Q: What does r2SCAN give for FeCoNi2(110) surface in #47 (4.0 Å film)?
A: The magnetization M is 1.58 Bohr magnetons per atom.

Task: estimate the r2SCAN result for TiAu2 in #139.
Answer: magnetization M 0.16 Bohr magnetons per atom

Task: estimate the PBEsol result for a film with its surfaces parallel to the (010) planes of CrMnAs2 (about 12 Å thick (on the ordered crystal's own axes), with Mo for the outermost Cr).
Answer: magnetization M 0.66 Bohr magnetons per atom

Q: What does PBE give for B2 FeRh?
A: The magnetization M is 2.12 Bohr magnetons per atom.
When it is measured, the saturation moment per atom is 1.85 μB (CsCl-type, polycrystal, 52.0 at.% Rh; high-temperature ferromagnetic phase, extrapolated to 0 K, magnetization).

Q: What does PBEsol give for the (100) surface of CoCu in C2/m (16.2 Å film)?
A: The magnetization M is 0.78 Bohr magnetons per atom.

Q: What does PBE+D3(BJ) give for a nanosheet of VF4 in #14 (2 layers)?
A: The magnetization M is 0.20 Bohr magnetons per atom.

Q: What does PBE give for a film with its surfaces parallel to the (101) planes of CaFe2P2 (about 7 Å thick, with As for the outermost P)?
A: The magnetization M is 0.33 Bohr magnetons per atom.

Q: What does LDA give for the (0001) surface of Fe3Ge in P63/mmc (6.1 Å film)?
A: The magnetization M is 1.33 Bohr magnetons per atom.

Task: estimate the PBEsol result for the (110) surface of CeAlSi in I41md (4.4 Å film).
Answer: magnetization M 0.26 Bohr magnetons per atom

Q: What does PBEsol give for a film with its surfaces parallel to the (0001) planes of Co (about 14 Å thick, with Ag for the outermost Co)?
A: The magnetization M is 1.13 Bohr magnetons per atom.

Q: What does PBE+U give for rutile VO2(100) surface in #136 (9.2 Å film)?
A: The magnetization M is 0.33 Bohr magnetons per atom.

Task: estimate the PBEsol result for VF3 in #167.
Answer: magnetization M 0.50 Bohr magnetons per atom

Task: estimate the PBE result for CsCl-type SiCo(110) surface (13.8 Å film).
Answer: magnetization M 0.25 Bohr magnetons per atom

Task: estimate the LDA result for a nanosheet of Cr2I3Br3.
Answer: magnetization M 0.75 Bohr magnetons per atom

Task: estimate the PBE result for Mn2CoGaN in #123.
Answer: magnetization M 0.57 Bohr magnetons per atom

Task: estimate the r2SCAN result for the (001) surface of MnWO4 in P2/c (10.0 Å film).
Answer: magnetization M 0.83 Bohr magnetons per atom

Task: estimate the PBE result for a (001) film of CdO (about 7 Å thick, with Mn for the outermost Cd).
Answer: magnetization M 1.67 Bohr magnetons per atom

Task: estimate the PBE result for Ti2MnCo(110) surface in #123 (6.3 Å film).
Answer: magnetization M 0.31 Bohr magnetons per atom

Task: estimate the vdW-DF2 result for CuCrS2(11-20) surface in #160 (5.2 Å film).
Answer: magnetization M 0.75 Bohr magnetons per atom

Task: estimate the r2SCAN+D3(BJ)-ATM result for K4IrO4(100) surface in #87 (15.6 Å film).
Answer: magnetization M 0.33 Bohr magnetons per atom

Q: What does PBE give for OsFe3B4 in #6?
A: The magnetization M is 0.55 Bohr magnetons per atom.

Q: What does PBE give for SnNbVS6 in #8?
A: The magnetization M is 0.13 Bohr magnetons per atom.

Task: estimate the PBE result for Co2Ir2C in P4/mmm.
Answer: magnetization M 0.86 Bohr magnetons per atom

Task: estimate the PBE result for FeB in #62.
Answer: magnetization M 0.57 Bohr magnetons per atom
Experimentally, it has a saturation moment per atom of 0.56 μB (FeB type, bulk magnetic measurements).